{"formula": "Ba2HgO2I2", "sg": "C2/m, no. 12", "xc": "r²SCAN+rVV10", "V/N [Å³ per atom]": 28.7}
{"formula": "NaFeN2", "sg": "I-42d, no. 122", "xc": "r²SCAN", "V/N [Å³ per atom]": 12.3}
{"formula": "BaWO4", "sg": "P6222, no. 180", "xc": "r²SCAN", "V/N [Å³ per atom]": 23.0}
{"formula": "Hg3CdSe4", "sg": "I-42m, no. 121", "xc": "r²SCAN+rVV10", "V/N [Å³ per atom]": 28.9}